{"formula": "TaCo2Al", "sg": "Fm-3m", "case": "-1.5% biaxial strain in the (001) plane", "xc": "SevenNet-0 (machine-learned potential)", "energy relative to the unstrained cell [meV/atom]": -0.432, "mean in-plane stress, positive in tension [GPa]": -0.022}
{"formula": "orthorhombic MgCd2S2Te", "sg": "Imm2", "xc": "PET-OMat-S+D3(BJ) (machine-learned potential)", "shear modulus (Hill average) [GPa]": 13.91, "Young's modulus (Hill average) [GPa]": 38.24, "Poisson's ratio (Hill average)": 0.374, "longitudinal speed of sound in a polycrystal [km/s]": 3.932, "transverse speed of sound in a polycrystal [km/s]": 1.761, "elastic Debye temperature [K]": 196.7}
{"formula": "monoclinic Ga4TeSeS2", "sg": "Cm", "xc": "r2SCAN+D3(BJ)", "lattice constant a [Å]": 16.44, "lattice constant b [Å]": 3.768, "lattice constant c [Å]": 6.478, "density [g/cm³]": 4.574, "mean distance to the nearest neighbour [Å]": 2.395, "β of the conventional cell [°]": 95.85}
{"formula": "hexagonal diamond elemental tin", "sg": "P6_3/mmc", "case": "ε_biax = -1% in the (0001) plane", "xc": "r2SCAN", "calculated band gap [eV]": 0.00, "measured": "unstrained Sn (α, Fd-3m): band gap = 0.0 eV (300 K)"}
{"formula": "rhombohedral SbInSe3", "sg": "R3c", "xc": "PBEsol", "bulk modulus [GPa]": 43}
{"formula": "orthorhombic PdNiV4", "sg": "Cmmm", "case": "ε_biax = +3% in the (001) plane", "xc": "HSE06", "lowest optical phonon at the zone centre (negative if imaginary) [cm⁻¹]": 59.06}
{"formula": "orthorhombic AlIn3N2P2", "sg": "Amm2", "xc": "MS1", "volume [Å³ per atom]": 18.9}
{"formula": "K2TaNbO6", "sg": "R3", "xc": "PBEsol", "mean electronic relative permittivity": 3.723, "long-wavelength refractive index (mean over directions)": 1.930, "birefringence (extraordinary less ordinary index)": -0.315, "measured": "KTa0.5Nb0.5O3 (alloy): refractive index = 2.275 (film, at 488 nm)"}